Computed values

diamond cubic Si, Sb_Si-Bi_Si pair, spin magnetic moments of 1 and 0 μB in charge states +1 and 0, respectively by HISS (remark: it has rearranged away from the named sites; the pair isn't bound at some charges; one vibration describes it poorly; from an extrapolated curve; such barriers missed their lab check, and real ones can be far lower) -> height of the crossing point above the initial-state minimum in the configuration coordinate diagram, electron capture at q = +1 0.00 eV, ΔEb for e⁻ capture (Marcus), initial charge state +1 0.01 eV, ΔEb for h⁺ capture (Marcus), initial charge state 0 0.37 eV
α-Al2O3 (R-3c), N on O's site, net spin 1 μB at charge +2 and 0 μB at charge +1 by DFT-r2SCAN (remark: the spin is unsure; from an extrapolated curve; such barriers missed their lab check, and real ones can be far lower) -> classical thermal barrier for hole capture from the 1D configuration-coordinate model, starting charge state +1 0.24 eV, ΔEb for h⁺ capture (Marcus), initial charge state +1 0.25 eV
ferroelectric orthorhombic HfO2, W_Hf center, spin magnetic moments of 2 and 3 μB in charge states 0 and -1, respectively by DFT-r2SCAN (remark: from an extrapolated curve; such barriers missed their lab check, and real ones can be far lower) -> height of the crossing point above the initial-state minimum in the configuration coordinate diagram, electron capture at q = 0 0.03 eV, ΔEb for e⁻ capture (Marcus), initial charge state 0 0.04 eV, classical thermal barrier for hole capture from the 1D configuration-coordinate model, starting charge state -1 2.42 eV, ΔEb for h⁺ capture (Marcus), initial charge state -1 1.53 eV
wurtzite ZnO (P63mc), As_O center, spin magnetic moments of 1 and 0 μB in charge states +4 and +3, respectively by DD-r2SCAN (remark: it has rearranged away from the named sites; one charge is never the lowest (negative U); the same atoms are lower as another defect; an unsure charge correction; from an extrapolated curve; such barriers missed their lab check, and real ones can be far lower) -> height of the crossing point above the initial-state minimum in the configuration coordinate diagram, electron capture at q = +4 0.50 eV
4H-SiC, C_i-P_C pair, hexagonal C site, spin moment 1 μB in charge state 0 and 0 μB in charge state -1 by DD-r2SCAN (remark: such barriers missed their lab check, and real ones can be far lower) -> height of the crossing point above the initial-state minimum in the configuration coordinate diagram, electron capture at q = 0 0.34 eV, ΔEb for e⁻ capture (Marcus), initial charge state 0 0.21 eV, ΔEb for h⁺ capture (Marcus), initial charge state -1 2.49 eV
rutile TiO2 (P42/mnm), vacancy of O, net spin 0 μB at charge +2 and 1 μB at charge +1 by DD-r2SCAN (remark: depends on the cell's size; from an extrapolated curve; such barriers missed their lab check, and real ones can be far lower) -> height of the crossing point above the initial-state minimum in the configuration coordinate diagram, electron capture at q = +2 0.05 eV, ΔEb for e⁻ capture (Marcus), initial charge state +2 0.05 eV
cubic GaAs, Ir_Ga center, spin magnetic moments of 2 and 3 μB in charge states 0 and -1, respectively by DFT-r2SCAN (remark: the spin is unsure; the carrier changes its orbital on the way; such barriers missed their lab check, and real ones can be far lower) -> height of the crossing point above the initial-state minimum in the configuration coordinate diagram, electron capture at q = 0 0.03 eV, ΔEb for e⁻ capture (Marcus), initial charge state 0 0.04 eV, ΔEb for h⁺ capture (Marcus), initial charge state -1 0.75 eV
periclase (MgO), Fe_Mg center, spin magnetic moments of 4 and 5 μB in charge states +2 and +1, respectively by DD-r2SCAN (remark: from an extrapolated curve; such barriers missed their lab check, and real ones can be far lower) -> classical thermal barrier for hole capture from the 1D configuration-coordinate model, starting charge state +1 0.08 eV, ΔEb for h⁺ capture (Marcus), initial charge state +1 0.09 eV